{"compound": "Co1 Rh5 S8", "space_group": "No. 216", "method": "r2SCAN", "net moment [μB/atom]": 0.00}
{"compound": "Cu2 Hg1 Se3 Sn1 Te1", "space_group": "No. 8", "method": "r2SCAN+rVV10", "bulk modulus [GPa]": 60}
{"compound": "C17H16O4S", "space_group": "Cc", "method": "r2SCAN+rVV10", "mean electron mass [m_e]": 13.00}
{"compound": "O9 Sc1 V3", "space_group": "No. 15", "method": "GW (G0W0 from r2SCAN)", "calculated band gap [eV]": 4.76}
{"compound": "Cd1 Rb2 Te6 U2", "space_group": "No. 12", "method": "r2SCAN+rVV10 shifted to the HSE06 gap", "refractive index at long wavelengths": 2.67, "electronic permittivity": 7.14, "birefringence at long wavelengths": 0.707, "birefringence at 589 nm": 0.900, "onset of direct absorption at 1 per μm [eV]": 1.89, "calculated onset above band gap [eV]": 0.02}
{"compound": "Ba1 Be1 La2 S5", "space_group": "No. 14", "method": "r2SCAN", "volume [Å³/atom]": 23.3}
{"compound": "Cs3 Pu2 Sc1 Se6", "space_group": "No. 12", "method": "r2SCAN+rVV10", "nearest neighbours (Sc–Se) [Å]": 2.77, "nearest neighbours (Pu–Se) [Å]": 2.93, "nearest neighbours (Cs–Se) [Å]": 3.54}
{"compound": "Ca1 Mn1 O1 S1", "space_group": "No. 36", "method": "r2SCAN", "electron mass (along a) [m_e]": 0.70, "electron mass (along c) [m_e]": 2.2, "electron mass (along b) [m_e]": 4.4}
{"compound": "Bi1 Nb3 Ti4", "space_group": "No. 123", "method": "r2SCAN", "resistivity times mean free path along worst axis [×10⁻¹⁶ Ω m²]": 23.0}
{"compound": "body-centered cubic Ag", "method": "r2SCAN", "unscreened plasma energy of free electrons [eV]": 9.38, "interband onset [eV]": 3.04, "plasmonic quality −ε1/ε2 at 633 nm": 15, "sunlight absorbed by an opaque piece [%]": 6, "daylight through a 10 nm film [%]": 59, "mean interband ε2 from 800 to 2500 nm": 0.00, "observed": "Ag (Fm-3m): plasma energy = 9.2 eV (Drude fit with constant interband permittivity)"}
{"compound": "Ba1 Nb1 S6 Ta1", "space_group": "No. 143", "method": "r2SCAN+rVV10", "electron density of states mass [m_e]": 3.3, "effective density of conduction states at 300 K [per cm³]": 1.5e+20, "distance to the next conduction band [eV]": 0.22, "hole mass [m_e]": 1.3, "hole density of states mass [m_e]": 2.5, "effective density of valence states at 300 K [per cm³]": 1e+20}
{"compound": "SmPd2Al3", "space_group": "P6/mmm", "method": "r2SCAN", "elastic constant (C11) [GPa]": 195, "elastic constant (C12) [GPa]": 74.3, "elastic constant (C13) [GPa]": 77.8, "elastic constant (C33) [GPa]": 248, "elastic constant (C44) [GPa]": 67.9}
{"compound": "Al4 Mo2 Yb1", "space_group": "No. 139", "method": "r2SCAN", "remark": "metallic, and in good metals electrons carry most of the heat", "bulk over shear modulus": 1.51, "longitudinal sound speed [km/s]": 6.18, "transverse sound speed [km/s]": 3.66, "mean sound speed [km/s]": 4.06, "Debye temperature [K]": 469, "minimum lattice thermal conductivity [W/(m K)]": 1.1}
{"compound": "V5Sb(PO4)6", "space_group": "P1", "method": "r2SCAN+U", "other spins edge below the valence band top [eV]": 0.31, "other spins edge above the conduction band bottom [eV]": 0.97}
{"compound": "C36 TaCo2", "space_group": "No. 194", "method": "r2SCAN", "energy of formation [eV/atom]": -0.10}
{"compound": "Au1 Ba1 La1 Te3", "space_group": "No. 11", "method": "HSE06", "calculated least direct gap [eV]": 1.10, "calculated band gap with spin-orbit coupling [eV]": 0.91, "calculated least direct gap with spin-orbit coupling [eV]": 1.02}
{"compound": "Sc2CF2", "space_group": "P-3m1", "method": "r2SCAN+rVV10", "electron density of states mass [m_e]": 1.8, "effective density of conduction states at 300 K [per cm³]": 6.1e+19, "distance to the next conduction band [eV]": 2.76, "hole mass [m_e]": 2.0, "hole density of states mass [m_e]": 5.4, "effective density of valence states at 300 K [per cm³]": 3.1e+20}
{"compound": "K4PbNp3O12", "space_group": "Im-3m", "method": "r2SCAN", "electron density of states mass [m_e]": 5.6, "effective density of conduction states at 300 K [per cm³]": 3.3e+20, "distance to the next conduction band of its spin [eV]": 0.00, "hole mass [m_e]": 22, "hole density of states mass [m_e]": 11, "effective density of valence states at 300 K [per cm³]": 9.3e+20}
{"compound": "MnTiN2", "space_group": "I41/amd", "method": "r2SCAN", "mean Bader basin volume (Mn) [Å³]": 8.2, "mean Bader basin volume (Ti) [Å³]": 7.5, "mean Bader basin volume (N) [Å³]": 11.2}
{"compound": "As1 Mg1 Pt5", "space_group": "No. 123", "method": "r2SCAN", "electrons per atom (filled shells, Pt 5d)": 9.0, "band centre from the Fermi level (filled shells, Pt 5d) [eV]": -3.17, "electrons per atom (filled shells, As 4s)": 1.6, "band centre from the Fermi level (filled shells, As 4s) [eV]": -12.56, "electrons per atom (filled shells, As 4p)": 3.5, "band centre from the Fermi level (filled shells, As 4p) [eV]": -5.46}
{"compound": "Fe4 Ga8 Zr1", "space_group": "No. 139", "method": "r2SCAN", "resistivity times mean free path along worst axis [×10⁻¹⁶ Ω m²]": 28.6}
{"compound": "Ag1 In4 Sr1", "space_group": "No. 63", "method": "r2SCAN", "remark": "metallic, and in good metals electrons carry most of the heat", "electronic thermal conductivity by Wiedemann Franz at 300 K [W/(m K)]": 26, "bulk over shear modulus": 2.18, "longitudinal sound speed [km/s]": 3.30, "transverse sound speed [km/s]": 1.76, "mean sound speed [km/s]": 1.97, "Debye temperature [K]": 198, "minimum lattice thermal conductivity [W/(m K)]": 0.43}
{"compound": "ordered Cs0.2Rb0.8I", "space_group": "No. 166", "method": "r2SCAN+rVV10", "volume [Å³/atom]": 50.1}
{"compound": "As1 Ca1 Pd2", "space_group": "No. 62", "method": "r2SCAN", "nearest neighbours (Pd–As) [Å]": 2.51, "nearest neighbours (Ca–As) [Å]": 2.99}